Simulation summary

The reaction [C2H3O2]* + Ru(chd)(CO)3 → [C2H3O2]Ru(chd)(CO)2* + CO (Ru(chd)(CO)3 = tricarbonyl(1,3-cyclohexadiene)ruthenium) at a full inhibitor layer of acetic acid (bound by AcOH → C2H3O2* + ½ H2; 6.7 per nm²), less one molecule per cell, on pristine Cu(111) (1.48 nm² cell) was studied in optB88-vdW//r2SCAN+rVV10 (remark: not checked against measurements; an unconfirmed saddle), where its energy of the transition state with respect to the separated reactants equals 1.23 eV and its reaction barrier from the adsorbed state equals 2.02 eV.

The reaction O-H* + HfCp(NMe2)3 → O-Hf(C5H5)(NMe2)2* + HNMe2 (HfCp(NMe2)3 = (cyclopentadienyl)tris(dimethylamido)hafnium) at a full inhibitor layer of (dimethylamino)dimethyl(octyl)silane (bound by SiMe2(nOct)(NMe2) + H* → SiC10H23* + C2H7N; 2.8 per nm²), less one molecule per cell, on amorphous SiO<sub>2</sub> with 4.1 OH per 100 Å² of surface (1.45 nm² cell) was studied in rev-vdW-DF2//r2SCAN+rVV10 (remark: not checked against measurements; an unconfirmed saddle; one patch of a glass that a learned potential made; the reference layer relaxed to a lower form; the slab has a lower form), where its energy of the transition state with respect to the separated reactants equals 0.38 eV, its reaction barrier from the adsorbed state equals 1.16 eV and its shift of the transition-state energy by the inhibitor, inhibited less uninhibited surface, each at its best site equals 1.84 eV.

The reaction [C4H9S]* + WOCl4 → Cl* + [C4H9S]WOCl3 at a full inhibitor layer of butanethiol (bound by BuSH → C4H9S* + ½ H2; 6.1 per nm²) on pristine W(110) (1.48 nm² cell) was studied in r2SCAN+rVV10 (remark: not checked against measurements; from a constrained structure, not a true saddle; the top may be a constrained point on the way into the layer), where its energy of the transition state with respect to the separated reactants equals 2.53 eV.

The reaction [C6H5N]H* + Y(MeCp)3 → [C6H5N]Y(MeCp)2* + MeCpH (Y(MeCp)3 = tris(methylcyclopentadienyl)yttrium) at a full inhibitor layer of aniline (bound by aniline → C6H6N* + ½ H2; 4.5 per nm²) on clean (100) surface of TiN (1.78 nm² cell) was studied in rev-vdW-DF2//r2SCAN+rVV10 (remark: not checked against measurements; from a constrained structure, not a true saddle), where its energy of the transition state with respect to the separated reactants equals 5.21 eV and its reaction barrier from the adsorbed state equals 5.69 eV.

The reaction Hf(NEtMe)4 → Hf(NEtMe)3* + NEtMe* (Hf(NEtMe)4 = tetrakis(ethylmethylamido)hafnium) on amorphous InGaZnO<sub>4</sub> with 6.9 OH per 100 Å² of surface (2.33 nm² cell) was studied in r2SCAN+rVV10 (remark: this method missed its lab check on barriers; a higher saddle may lie on the way; a lower path may exist; one patch of a glass that a learned potential made; the slab has a lower form), where its energy of the transition state with respect to the separated reactants equals -1.50 eV.

Within rev-vdW-DF2//r2SCAN+rVV10, the reaction HfCl4 → HfCl3* + Cl* at a full inhibitor layer of octylphosphonic acid (bound by OctPO3H2 → PC8H18O3* + ½ H2; 5.7 per nm²) on pristine Ru(0001) (1.57 nm² cell) (remark: not checked against measurements; from a constrained structure, not a true saddle; includes a rearrangement of the surface) is found to have an energy of the transition state with respect to the separated reactants of 3.36 eV, a reaction barrier from the adsorbed state of 3.68 eV and a shift of the transition-state energy by the inhibitor, inhibited less uninhibited surface, each at its best site of 5.68 eV.

The reaction [C6H5N]H* + ZrCp(NMe2)3 → [C6H5N]Zr(C5H5)(NMe2)2* + HNMe2 (ZrCp(NMe2)3 = (cyclopentadienyl)tris(dimethylamido)zirconium) at a full inhibitor layer of aniline (bound by aniline + OH* → C6H6N* + H2O; 4.2 per nm²) on amorphous HfO<sub>2</sub> with 6.7 OH per 100 Å² of surface (1.19 nm² cell) was studied in optB88-vdW//r2SCAN+rVV10 (remark: not checked against measurements; from a constrained structure, not a true saddle; one patch of a glass that a learned potential made), where its energy of the transition state with respect to the separated reactants equals 2.57 eV and its reaction barrier from the adsorbed state equals 3.52 eV.

Within optB88-vdW//r2SCAN+rVV10, the reaction Mo(CO)6 → Mo(CO)5* + CO at a full inhibitor layer of trimethoxy(phenyl)silane (bound by SiPh(OMe)3 + H* → SiC8H11O2* + CH4O; 1.8 per nm²), less one molecule per cell, on amorphous Al<sub>2</sub>O<sub>3</sub> with 7.2 OH per 100 Å² of surface (1.11 nm² cell) (remark: not checked against measurements; one patch of a glass that a learned potential made; the slab has a lower form) is found to have an energy of the transition state with respect to the separated reactants of 0.18 eV, a reaction barrier from the adsorbed state of 1.18 eV, a reaction energy from the separated reactants to the adsorbed products of -0.31 eV and an E(separated products) − E(separated reactants) of -0.21 eV.